| Crystal | Case | Functional | Remark | Result |
|---|---|---|---|---|
| α-cristobalite SiO2(101) with 4.9 single silanols per nm² | loss peak (mostly the bend of OH bonded to Hf and Si) in the infrared difference spectrum (after less before, reacting groups only, field normal to the surface, 20 cm-1 line width) of the step O-HfCl3* + H2O → O-HfCl2(OH)* + HCl (earlier: HfCl4 binds at O-H and loses Cl as HCl), 1.6 nm² cell | r²SCAN+rVV10 | not checked against measurements; the product may have lower forms | IR intensity loss per cell (equivalent single line of the same peak height) 130 km/mol |
| (100) HfF4 with one additional HfF4 unit | reaction Hf* + 4 F* + CH4(g) → HfF3(CH3)(g) + HF(g) at the added Hf atom (originally bonded to 6 F), lateral cell area of 1.52 nm² | HSE06-D3(BJ)//r²SCAN+rVV10 | r2SCAN+rVV10 missed its lab check on which materials etch | ΔE_rxn per atom removed (overall reaction) 3.84 eV |
| low-density amorphous InGaZnO4 (5.53 g/cm³) | In atom (neighbours O at 2.08, 2.13, 2.13, 2.22 and 2.39 Å; nearest metal Zn at 3.13 Å; 2.81 Å from the defect) at an O vacancy holding one H (charge 0; as H on metal; the missing O was bonded to 3 In and 1 Ga; nearest metals In at 1.9 Å, Zn at 2.1 Å, In at 2.3 Å, Ga at 3.0 Å and Ga at 3.5 Å) | HSE06 on r²SCAN geometries | a learned potential made the glass; this form is never the stable one in HSE06 | s-projected atomic spin population (PAW sphere) 0.011 electrons; p-orbital spin population in the atom's PAW sphere 0.006 electrons; d-orbital spin population in the atom's PAW sphere 0.001 electrons |
| gas-phase negative ion formation via e⁻ + BHCl2 → BCl2⁻ + H | - | r²SCAN-D4//ωB97X-D3(BJ) | not checked against measurements | thermochemical threshold at 0 K 3.12 eV |
| a-Al2O3 (7.2 OH/nm²) | reaction triazole → C2H2N3* + H* (by N-H scission; triazole = 1,2,4-triazole), lateral cell area: 1.11 nm² | ωB97M-V//r²SCAN+rVV10 | r2SCAN+rVV10 missed its lab check on barriers; one patch of a glass that a learned potential made; other bonds change too; the slab has a lower form | transition-state energy referenced to the reactants at infinite separation -0.70 eV |
| CH2C(CH)N* dissociation to CHC(CH)N* + H* at the (111) surface of molybdenum | - | RPBE//rev-vdW-DF2 | not checked against measurements | reaction energy with each species adsorbed separately -0.18 eV |
| In-Ga-Zn oxide (amorphous, 2:3:1 metal atomic ratio) | O atom (of a hydroxyl; neighbours Ga at 1.91 Å (which has 4 O), Ga at 1.98 Å (5 O), In at 2.50 Å (6 O); H at 0.983 Å; 0.98 Å from the defect) at interstitial H (charge +1; as a hydroxyl; nearest metals Ga at 2.4 Å, Ga at 2.5 Å, Ga at 2.8 Å, Ga at 2.8 Å and In at 3.2 Å) | LAK on r²SCAN geometries | such values missed their lab check; a learned potential made the glass; the sign means little, as η is near 1 | NQCC C_Q for ¹⁷O -5.28 MHz; electric field gradient asymmetry parameter 0.84 |
| clean Ru(0001) | (cyclopentadienyl)tris(dimethylamido)hafnium adsorbed on a full inhibitor layer of hexafluoroacetylacetone (enol) (bound by Hhfac → C5HO2F6* + ½ H2; 2.5 per nm²), less one molecule per cell,, lateral cell area: 1.57 nm² | rev-vdW-DF2//r²SCAN+rVV10 | not checked against measurements | adsorption energy of the intact molecule, negative when bound -2.12 eV |
| vacant O site near the interface of the Hf0.5Zr0.5O2/SiO2 stack on the (001) face of Si | 2.8 Å into the amorphous Hf0.5Zr0.5O2 from interface 3, the second interface of SiO2 with Hf0.5Zr0.5O2, at a site bonded to 1 Hf + 3 Zr | r²SCAN | one site in one model; the defect moves or rebonds away from this site; a lower structure may be missing; the same calculation in HSE06 missed its lab check | defect level (+2/0) above EV of silicon 0.41 eV |
| elementary step CH3CH* + * → CH3* + CH* on Si-terminated Mo3Si(110) | - | r²SCAN+rVV10//rev-vdW-DF2 | not checked against measurements | reaction energy with each species adsorbed separately 0.00 eV |
| Al2O3/Si(001) stack | O atom (bonded to 1 Si at 1.66 Å and 2 Al at 1.93 to 1.97 Å; 0.9 Å into the amorphous Al2O3 from the interface) in a stack | HSE | one small model of the interface | IAO partial charge on O in the ground state -0.86 e |
| the reaction CH2C(O)CHCO* + O* → CHC(O)CHCO* + OH* on Co(0001) | - | rev-vdW-DF2 | this method missed its lab check | activation barrier from reactants adsorbed at infinite separation 1.43 eV |
| gaseous Cu2(C10H17N2)2 (C10H17N2 has SMILES CC1(C)CC2CC(C)(C)[N-]C2=N1) | from the crystal with space group Pbca, 4 formula units per primitive cell | rev-vdW-DF2 | - | electric dipole moment 0.00 D; lowest harmonic wavenumber 19 cm-1; average copper–nitrogen bond length 1.854 angstrom; mean bridged Cu-Cu distance 2.727 Å |
| isolated N⁰–Tl⁰ atom pair | lowest-energy electronic solution found, vs. two non-interacting atoms | scalar-relativistic Hartree-Fock | not checked against measurements; lacks spin-orbit coupling, which matters here | interaction potential at an internuclear distance of 1.4 Å 12.37 eV; interaction potential at an internuclear distance of 1.5 Å 8.307 eV; interaction potential at an internuclear distance of 1.6 Å 5.263 eV; interaction potential at an internuclear distance of 1.8 Å 2.035 eV; interaction potential at an internuclear distance of 2 Å 0.590 eV |
| hydroxylated monoclinic ZrO2 (-111) surface with a bridging OH density of 4.5 nm⁻² | reaction O-[C3H9Si]* + Hf(NMe2)4 → O-Hf(NMe2)3* + [C3H9Si]NMe2 (Hf(NMe2)4 = tetrakis(dimethylamido)hafnium) at a full inhibitor layer of (dimethylamino)trimethylsilane (bound by SiMe3(NMe2) + H* → SiC3H9* + C2H7N; 3.0 per nm²), less one molecule per cell,, lateral cell area: 1.33 nm² | ωB97M-V//r²SCAN+rVV10 | not checked against measurements; the separated products may be too high | energy of the separated products relative to the separated reactants -0.53 eV |
| CH3NHCHCH2* dissociation to CH3NHCCH2* + H* at the (111) surface of rhodium | - | rev-vdW-DF2 | not checked against measurements | reaction energy with each species adsorbed separately -0.01 eV |
| (-111)-oriented monoclinic HfO2 after surface hydroxylation (2.3 × 10¹⁴ terminal and 2.3 × 10¹⁴ bridging OH groups/cm²) | C atom (bonded to 2 H, C and Ga, and to Hf of the surface) of intact adsorbed GaEt3, coverage 0.76 × 10¹⁴ cm⁻² | r²SCAN+rVV10 | - | r(C-H) 1.10 angstrom; interatomic distance between bonded C atoms 1.53 angstrom; r(C-Ga) 2.01 angstrom; C–Hf(surf) bond length 2.90 angstrom; height along the surface normal, measured from the adsorbate-free slab's topmost heavy atom 1.0 angstrom |
| AlCl3 adsorbed on a β-Si3N4(0001) surface terminated with 6.0 OH nm⁻² and 6.0 NH nm⁻² | undissociated, 0.67 molecules/nm² | ωB97M-V//r²SCAN+rVV10 | not checked against measurements; the surface is metastable, as it has a lower form; a bond of the surface opens | ΔE_ads relative to ½ Al2Cl6(g) -1.56 eV |
| amorphous WO3 with 4.1 OH per nm² (a model of tungsten's native oxide), carrying the product of Mo(CO)6 → Mo(CO)5* + CO | reaction Mo(CO)5* + H2 → Mo(CO)4(H2)* + CO, lateral cell area: 1.46 nm² | HSE06-D3(BJ)//r²SCAN+rVV10 | not checked against measurements; one patch of a glass that a learned potential made; the ligand could probably leave far faster unaided; the precursor's own reaction is doubtful; the reference surface relaxed to a lower form; the saddle may be that of another motion | transition-state energy referenced to the reactants at infinite separation 1.07 eV |
| P42/nmc tetragonal ZrO2, Ba on 6.25% of cation sites, compensating O vacancies on 3.12% of O sites | in-plane lattice fixed to the polar phase's (111) plane at -2% biaxial strain, most stable orientation of this phase, one Zr30Ba2O62 special quasirandom structure | GGA-PBEsol | not checked against measurements; the tetragonal cell is distorted, and is tetragonal only on average | calculated energy band gap (counting any defect levels) 3.69 eV |
| surface-bound SiBr3Cl on (10-11)-oriented hexagonal MoSi2 with silicon termination | - | rev-vdW-DF2 | this method missed its lab check on binding energies | adsorption Gibbs free energy ΔG_ads(T, p) at T = 200 °C and p = 10 Pa, harmonic approximation 0.79 eV; adsorption Gibbs free energy ΔG_ads(T, p) at T = 300 °C and p = 10 Pa, harmonic approximation 1.04 eV; adsorption Gibbs free energy ΔG_ads(T, p) at T = 400 °C and p = 10 Pa, harmonic approximation 1.30 eV |
| Pt-site Rh in free-standing 1T-PtSe2 single layer | - | HSE | a hybrid suits the metal reservoir poorly; a lower bound, as the guest's own compounds aren't counted; not checked against measurements | formation energy in charge state 0, Pt-rich conditions, with Rh in equilibrium with fcc Rh 0.54 eV; formation energy in charge state 0, Se-rich conditions, with Rh in equilibrium with fcc Rh -1.01 eV |
| unpassivated silicon (100) in the p(2×2) tilted-dimer structure | surface Si atom (bonded to H and 3 Si; 0.3 Å below the adsorbate-free surface's top heavy atom) beside reacted EtSH (split into C2H5S (on Si) and H (on Si)), coverage 0.85 × 10¹⁴ cm⁻² | PBEsol ΔSCF on r²SCAN+rVV10 geometries | its lab check passed, but had no case like this; other products may be lower | Si 2p3/2 core-level binding energy (CLBE, from the surface's pre-adsorption vacuum level, aligned to one measured peak) 104.37 eV; Si 2p3/2 core-level shift with respect to the substrate line 0.03 eV |
| aqueous [Ru(NCS)(H2O)5]²⁺ | octahedral, doublet, ligand bound by 1 N; ligand, in any protonation state: thiocyanate | ωB97M-V/SMD//B3LYP-D4 with no outer waters | - | WBI between Ru and the ligand's donor N 0.65; lowest Ru–OH2 Wiberg bond index 0.31; WBI_max(Ru–OH₂) 0.39 |